DFT results

Fe2(C2O4)(HPO4)2·4H2O in P21/c
functional: r2SCAN+U+rVV10
44 component of the elastic stiffness tensor in Voigt notation: 30.2 GPa
55 component of the elastic stiffness tensor in Voigt notation: 21.4 GPa
66 component of the elastic stiffness tensor in Voigt notation: 21.1 GPa
15 component of the elastic stiffness tensor in Voigt notation: 3.4 GPa
25 component of the elastic stiffness tensor in Voigt notation: 7.3 GPa
35 component of the elastic stiffness tensor in Voigt notation: -2.8 GPa

PaTl2LiSe4 in P2/m
functional: HSE06
calculated direct band gap: 2.04 eV
calculated band gap with SOC: 1.28 eV
calculated lowest direct energy gap with spin–orbit effects: 1.74 eV

BiSm3Rb4Se8 in R-3m
functional: HSE06
remark: 4f levels left out
calculated band gap: 2.90 eV

InTeS2 in R-3m
functional: r2SCAN+rVV10
⟨q_Bader⟩(In): 1.42 e
⟨q_Bader⟩(Te): 0.37 e
⟨q_Bader⟩(S): -0.90 e

CrVB4 in Immm
functional: r2SCAN
d_NN(B–B): 1.71 Å
d_NN(Cr–B): 2.31 Å
d_NN(V–B): 2.31 Å

CoNaFr2F6 in C2/m
functional: r2SCAN+U
volume: 17.7 Å3/atom

Al2ZrSc2 in Cmcm
functional: r2SCAN
Sc 3d projected DOS at the Fermi level (states/eV per Sc atom): 0.27
Zr 4d projected DOS at the Fermi level (states/eV per Zr atom): 0.43
Al 3p projected DOS at the Fermi level (states/eV per Al atom): 0.15

Pt2Rh6NiLa3 in R-3m
functional: r2SCAN
zz component of the Ni electric-field-gradient tensor in its principal axis system: -1.63 ×10²¹ V/m²
electric field gradient asymmetry η at the nickel nucleus: 0.00
magnitude of the Ni quadrupole coupling constant: 6.40 MHz
highest ν_NQR(Ni): 3.20 MHz
zz component of the Rh electric-field-gradient tensor in its principal axis system: -6.71 ×10²¹ V/m²
electric field gradient asymmetry η at the rhodium nucleus: 0.55

Mg2Pd5Sn in Pbam
functional: r2SCAN
average atomic basin volume of magnesium from Bader analysis: 5.5 Å^3
average atomic basin volume of palladium from Bader analysis: 19.7 Å^3
average atomic basin volume of tin from Bader analysis: 17.3 Å^3

AlCd2NaS4 in I-42m
functional: r2SCAN
electron effective mass m_n* (density of states): 0.24 m0
CB effective density of states at room temperature: 2.9e+18 per cm³
E_CB2 − E_CB1: 1.52 eV
effective mass (holes): 1.1 m0
m_h* (DOS): 1.6 m0
effective valence band density of states (300 K): 5.2e+19 per cm³

Mg4Au5Zn in P4/mmm
functional: r2SCAN
5d orbital population per Au atom (occupied states): 9.8
centroid of the occupied Au 5d PDOS (E_F = 0): -5.09 eV
3d orbital population per Zn atom (occupied states): 10
centroid of the occupied Zn 3d PDOS (E_F = 0): -7.90 eV

Ni4Fe5 in I4/mmm
functional: r2SCAN
ρλ along the worst axis: 10.9 ×10⁻¹⁶ Ω m²
spin polarization of the current: 71 %

UKCs2Br6 in Fm-3m
functional: r2SCAN+U
d_NN(U–Br): 2.90 Å
d_NN(K–Br): 3.11 Å
d_NN(Cs–Br): 4.25 Å

RhCa2Ge2 in C2/m
functional: r2SCAN
unscreened intraband plasma energy: 2.87 eV
lowest bare plasma energy over all polarisations: 1.83 eV
lowest plasmon energy: 14.69 eV
solar absorptance α_s (opaque): 52 %
daylight transmission at 10 nm thickness: 31 %
spectral extent of optical hyperbolicity: 0.00 eV

Na6CdGe2 in C2/m
functional: r2SCAN
interband part of Im ε(ω) at a photon energy of 3 eV: 9.5
interband part of Im ε(ω) at a photon energy of 5 eV: 3.3

CrSr3As3 in Cmce
functional: r2SCAN+rVV10
energy above hull (E_hull): 28 meV per atom
E_coh per atom: 3.78 eV atom⁻¹
ρ: 4.50 g cm⁻³